DFT results

DFT (PBE) predicts that Lu3Rh2In4 (space group P-6) has a density of 9.99 g/cm³, an energy above competing phases of -32 meV/atom, a cohesive energy of 4.32 eV/atom and a states at Fermi level of 0.58 per eV per atom.
DFT (PBEsol) gives orthorhombic NbVCo₂Si₂ (space group Pmn2₁, no. 31) a net moment of 0.00 μB per atom.
HSE06 hybrid DFT gives trigonal GeSbI₂ (space group P3m1, no. 156) a calculated least direct gap of 0.69 eV.
r2SCAN+rVV10 predicts that ZnS2 (space group P-421m) has a density of 3.58 g/cm³ and a cohesive energy of 3.12 eV/atom.
r2SCAN meta-GGA gives NiCr2S2Cl4 (space group P-1) a density of 3.23 g/cm³, an energy above competing phases of 57 meV/atom and a cohesive energy of 3.67 eV/atom.
r2SCAN meta-GGA gives tetragonal LaNiZn₄Ge₂ (space group P4/mmm, no. 123) a density of 7.10 g/cm³, an energy above competing phases of 66 meV/atom, a cohesive energy of 3.16 eV/atom and a states at Fermi level of 0.30 per eV per atom.
r2SCAN+U predicts that cubic Rb₂NaVF₆ (space group Fm3̄m, no. 225) has an energy of formation of -3.20 eV per atom.
r2SCAN+rVV10 gives rhombohedral RbClO₃ (space group R3m, no. 160) a net moment of 0.00 μB per atom.